Computed values

compound  space group  case  functional  remark  work function φ [eV]
NiCu4Al2  Cm  (010) surface, 8.9 Å film  LDA  -  4.78
CaRhGa3  I4mm  (100) surface, 12.6 Å film  OFR2  doubtful: the cell's symmetry or starting geometry may have kept it from a lower structure  3.65
Hf-Co-Zn compound Hf2Co2Zn  #71  (010) slab, t_film = 10.3 Å  mBEEF  -  4.02
Zr2TiSi2 (zirconium titanium silicide)  #127  (100) slab, t_film = 6.8 Å  GGA-PBEsol  -  3.56
ScNiSn  Pnma  (100) surface, 9.9 Å film  HSE12  -  4.40
Ti-Ta-Al compound TiTaAl  -  thin film exposing the (10-10) face, t ≈ 8 Å, outermost Al atoms replaced with Cd  r²SCAN  -  3.80
ScZn2Ga2  I4/mmm  (100) surface, 3.9 Å film  HSE  -  3.89
Mg2ZnSi (magnesium zinc silicide)  #38  (010) slab, t_film = 9.7 Å  MS-PBEl  -  4.06